Simulation summary

## Hf5CN4 (space group R-3m), v_N^× center (site 1 of 2), 30 atoms/cell
r2SCAN meta-GGA results
average outward breathing displacement of the defect's nearest neighbours: 0.044 angstrom
largest displacement magnitude among host-lattice atoms: 0.073 angstrom

## GaAlPAs (space group R3m), As_Al^× center, 28 atoms/cell
r2SCAN meta-GGA results
average outward breathing displacement of the defect's nearest neighbours: 0.144 angstrom
largest displacement magnitude among host-lattice atoms: 0.190 angstrom

## BaSrO2 (space group C2/m), neutral O vacancy, under -3.6% of biaxial strain in the (11-20) plane ({110} on the underlying cubic axes), 36-atom cell
DFT (PBEsol) results
average outward breathing displacement of the defect's nearest neighbours: 0.095 angstrom
largest displacement magnitude among host-lattice atoms: 0.127 angstrom

## ordered PtGe0.375Si0.625 (space group Pm), v_Pt^× center (site 1 of 6), 32 atoms/cell
r2SCAN meta-GGA results
average outward breathing displacement of the defect's nearest neighbours: -0.092 angstrom
largest displacement magnitude among host-lattice atoms: 0.283 angstrom

## cobalt blue (CoAl2O4), v_Al^× center, 28 atoms/cell
DFT (PBEsol) results
average outward breathing displacement of the defect's nearest neighbours: 0.184 angstrom
largest displacement magnitude among host-lattice atoms: 0.221 angstrom

## AlCu (space group R-3m), v_Al^× center, 32 atoms/cell
DFT (PBEsol) results
average outward breathing displacement of the defect's nearest neighbours: -0.020 angstrom
largest displacement magnitude among host-lattice atoms: 0.060 angstrom

## Ge13Si (space group R3m), v_Ge^× center (site 2 of 13), 42 atoms/cell
r2SCAN meta-GGA results
average outward breathing displacement of the defect's nearest neighbours: -0.336 angstrom
largest displacement magnitude among host-lattice atoms: 0.367 angstrom

## ordered Sn0.75Ge0.25O2 (space group C2/m), v_O^× center (site 1 of 3), 36 atoms/cell
DFT (PBE) results
average outward breathing displacement of the defect's nearest neighbours: 0.028 angstrom
largest displacement magnitude among host-lattice atoms: 0.333 angstrom

## SiGe3S8 (space group C2), neutral S vacancy (site 2 of 4), 24-atom cell
DFT (PBE) results
average outward breathing displacement of the defect's nearest neighbours: -0.385 angstrom
largest displacement magnitude among host-lattice atoms: 0.542 angstrom

## LiCuO (space group Cmme), Li_Cu^× center, 24 atoms/cell
DFT (PBE) results
average outward breathing displacement of the defect's nearest neighbours: -0.020 angstrom
largest displacement magnitude among host-lattice atoms: 0.195 angstrom

## InAlN2 (space group R-3m), neutral In vacancy, under -0.5% of biaxial strain in the (0001) plane (on the ordered crystal's own axes), 28-atom cell
DFT (PBEsol) results
average outward breathing displacement of the defect's nearest neighbours: 0.117 angstrom
largest displacement magnitude among host-lattice atoms: 0.118 angstrom

## ordered WS1.5Se0.5 (space group Pmm2), S_Se^× center, 24 atoms/cell
PBE+D3(BJ) results
average outward breathing displacement of the defect's nearest neighbours: -0.022 angstrom
largest displacement magnitude among host-lattice atoms: 0.023 angstrom

## ordered Sc0.5In0.5N (space group Pmn21), In_Sc^× center, 32 atoms/cell
r2SCAN meta-GGA results
average outward breathing displacement of the defect's nearest neighbours: 0.062 angstrom
largest displacement magnitude among host-lattice atoms: 0.082 angstrom

## NbWSe4 (space group P-6m2), v_Se^× center (next to 3 Nb), 24 atoms/cell
PBE+D3(BJ) results
average outward breathing displacement of the defect's nearest neighbours: 0.156 angstrom
largest displacement magnitude among host-lattice atoms: 0.286 angstrom

## K2TaNbO6 (space group Pm), v_K^× center, 30 atoms/cell
DFT (PBEsol) results
average outward breathing displacement of the defect's nearest neighbours: 0.023 angstrom

## proustite (silver thioarsenite), v_S^× center, 28 atoms/cell
DFT (PBEsol) results
average outward breathing displacement of the defect's nearest neighbours: -0.481 angstrom
largest displacement magnitude among host-lattice atoms: 1.361 angstrom